Computed values

formula & symmetry & system & theory & remark & formation energy [eV/atom] & measured \\
\hline
Pd2RhV2 & I4/mmm & - & vdW-DF-cx & doubtful: it includes the strain energy of another functional's geometry & -0.34 & - \\
CoScSi2Zr & C2/m & - & r2SCAN & - & -0.88 & - \\
Ag3PSe4 & I-42m & - & r2SCAN & - & -0.14 & - \\
Ba2CaLa3Ge3Sn3 & C2 & - & r2SCAN & - & -0.75 & - \\
SiSTe & P21/c & sheet, 1 layer & vdW-DF-cx & doubtful: it includes the strain energy of another functional's geometry & -0.27 & - \\
GeIr4Pb3 & Pmm2 & - & PET-OMAD-S (machine-learned potential) & - & 0.20 & - \\
Co8Mo & I4/mmm & - & PBEsol & - & 0.04 & - \\
NbAlC & P4/nmm & - & HSE06 & doubtful: it includes the strain energy of another functional's geometry & -0.30 & - \\
MoSe2 (molybdenum diselenide) & Pa-3 & - & PBEsol & - & -0.16 & MoSe2 (P63/mmc): formation enthalpy -234.4 kJ/mol (298 K, fluorine combustion calorimetry) \\
GeSc2Te4 & I-4m2 & - & PET-OMat-S (machine-learned potential) & - & -0.81 & - \\
CsLiCu2Br4 & I222 & - & PBEsol & - & -1.06 & - \\
AgCrCs2CuTe4 & Cm & - & PBEsol & - & -0.43 & - \\
CoCu3Ni4 & P3m1 & - & r2SCAN & - & 0.05 & - \\
CaIn2Ir & Cmcm & - & r2SCAN & - & -0.56 & - \\
BaCaCoN2 & C2/m & - & MS1 & doubtful: it includes the strain energy of another functional's geometry & -0.50 & - \\
PdV8 & I4/mmm & - & MACE-MPA-0 (machine-learned potential) & - & -0.07 & - \\
Ag4CO6Si & Pm & - & r2SCAN & - & -1.17 & - \\
Bi2Ca3Pd4 & C2/m & - & r2SCAN+SOC & - & -0.68 & - \\
Pb3SeTe2 & Pmmn & - & PBEsol & - & -0.41 & - \\
Au7Ca3Pd2 & C2/m & - & PBEsol & doubtful: it relaxed to a cell whose proportions differ from the given one's by over 8% & -0.57 & - \\
Sr2SbSnP & P21/m & - & OFR2 & doubtful: it includes the strain energy of another functional's geometry & -0.86 & - \\
LiRhSe2 & P-3m1 & - & MS2 & doubtful: it includes the strain energy of another functional's geometry & -0.84 & - \\
LaPdAs & P63/mmc & - & PBEsol & - & -1.25 & - \\
La3Al3Ga2SnO14 & P321 & - & MACE-MPA-0 (machine-learned potential) & - & -2.94 & - \\